First-principles data

Crystal; Space group; System; expt.; Method; Remark; Result
defect stannite HgIn2Te4; -; -; "band gap = 0.9 eV (defect stannite, single crystal, 300 K, direct, E perpendicular to c, electroreflectance); HgIn2Te4 (phase not stated): density = 6.3 g/cm³ (defect chalcopyrite structure uncertain)"; HSEsol; -; "theoretical Eg^dir 1.17 eV; D_calc 6.52 g/cc"
Rb2PdO2; No. 71; -; -; HSE06 hybrid DFT; -; theoretical band gap 3.0 eV
ScWO4; No. 4; -; -; r²SCAN+U; the magnetic order is undecided; total magnetic moment per atom 0.2 Bohr magnetons per atom
Li9Sm2Tl5; No. 5; -; -; r2SCAN meta-GGA; -; "D_calc 6.99 g/cc; signed distance to the hull of all other phases (positive above) 35 meV atom⁻¹; N(EF) 0.36 per eV per atom"
Ga2Al4O9; No. 12; -; -; r2SCAN meta-GGA; -; formation energy -2.9 eV atom⁻¹
CsNiO2; C2/m; element: Ni; -; PBEsol+U+V; -; "average Hubbard interaction ⟨U⟩ by the linear-response (LR) method 8.98 eV; linear-response inter-site V averaged over the ligands 1.28 eV; d-orbital contribution to the valence band maximum from PBEsol+U+V 7 %"
quartz-type BPO4; -; -; density = 3.069 g/cm³ (high-pressure trigonal, quartz form, X-ray density); GGA-PBE; -; "D_calc 2.93 g/cc; signed distance to the hull of all other phases (positive above) 41 meV atom⁻¹; cohesion energy 5.94 eV atom⁻¹"
CsBCl4; No. 62; -; -; r²SCAN+rVV10; -; theoretical band gap 6.2 eV